1. tetragonal S12A7 (Sr₁₂Al₁₄O₃₃) [I-4]: r²SCAN magnetization M 0.00 μB per atom
2. cubic AlFeAc₂O₆ [Fm-3m]: HSE magnetization M 0.00 μB per atom
3. orthorhombic Ti₃N₂ [Cmcm]: r²SCAN magnetization M 0.00 μB per atom
4. orthorhombic VTi₂GaO₈ [Cmce]: r2SCAN+rVV10 magnetization M 0.00 μB per atom
5. orthorhombic PbGaTlHf₄N₂ [Pmn2₁]: r²SCAN magnetization M 0.00 μB per atom
6. orthorhombic Pt₈K₂Ge [Amm2]: GGA-PBEsol magnetization M 0.00 μB per atom
7. monoclinic Ba₂Y₃Si₂O₁₂B [P2₁/m]: r²SCAN magnetization M 0.00 μB per atom
8. tetragonal TlIr₇W₂ [I4/mmm]: r²SCAN magnetization M 0.00 μB per atom
9. tetragonal HgTa₄Se₂ [I4/mmm]: r2SCAN+rVV10 magnetization M 0.00 μB per atom
10. cubic TaIrSrKO₆ [F-43m]: r²SCAN magnetization M 0.10 μB per atom
11. triclinic Pb₂Cs₂O₃ [P-1]: HSE magnetization M 0.00 μB per atom
12. tetragonal Y₁₀CsO₁₀ [I4/mmm]: r2SCAN+rVV10 (remark: the magnetic order is undecided) magnetization M 0.03 μB per atom
13. rhombohedral Sr₃P₂O [R-3c]: r²SCAN magnetization M 0.00 μB per atom
14. triclinic Pt₂Ir₆B₈IBr₂ [P-1]: r²SCAN magnetization M 0.00 μB per atom
15. orthorhombic Ni₉Pa₂P [Pmmm]: r²SCAN magnetization M 0.00 μB per atom
16. Mg7Zn8AlOF31 [Cm]: r2SCAN+rVV10 magnetization M 0.00 μB per atom